First-principles data

Within r2SCAN meta-GGA, O2Pt3S4Zn [Amm2] (remark: doubtful: it includes the strain energy of another functional's geometry) is found to have an E_mix (ref. Pt3ZnO6 and Pt3ZnS6, both Cmmm) of 66.24 meV/atom.

OPt3S5Zn [Amm2] was studied in WC (remark: doubtful: it includes the strain energy of another functional's geometry), where its E_mix (ref. Pt3ZnO6 and Pt3ZnS6, both Cmmm) equals 47.42 meV/atom.